| formula | symmetry | functional | remark | conduction-band effective mass [m0] |
|---|---|---|---|---|
| Al6 As1 P2 Sb3 | P3m1, #156 | HSE06 | - | 0.36 |
| ordered InTe0.5S0.5 | Pmn21, #31 | AK13 | doubtful | 0.25 |
| Ga2 N4 Sn1 Zn1 | I-42m, #121 | GGA-PBEsol | - | 0.09 |
| ordered Mg0.5Hg0.25Zn0.25Te0.75S0.25 | Cm, #8 | PBEsol+U | - | 0.12 |
| Bi1 F5 Sn1 | C2/c, #15 | WC | - | 0.50 |
| Cu1 Te2 Y1 | R3m, #160 | MVS | doubtful | 3.64 |
| Cd2 K1 Mg2 Sb3 | R-3m, #166 | LDA | doubtful: the gap is so narrow that the bands may be inverted | 0.10 |
| Ca3 S8 Si1 Sr3 | R-3m, #166 | GGA-PBEsol | - | 0.39 |
| Na3 S2 Se2 Ta1 | Fmm2, #42 | GGA-PBEsol | - | 0.99 |
| RaSrSe2 | R-3m | optB88-vdW | - | 0.42 |
| Be3Zn3SeTe5 | P3m1 | LDA | - | 0.16 |
| Ca2AsF | Pmmn | r²SCAN | - | 0.32 |
| ordered Hf0.5Zr0.5IrAs | P-4m2, #115 | r²SCAN | doubtful: the gap is so narrow that the bands may be inverted | 0.05 |
| Br4 Cs5 H1 | C2/m, #12 | GGA-PBEsol | - | 0.95 |
| Al2 Se2 Te1 | I41md, #109 | OFR2 | - | 0.42 |
| Cu1 Ga1 S1 Se1 | Cc, #9 | HSEsol | - | 0.15 |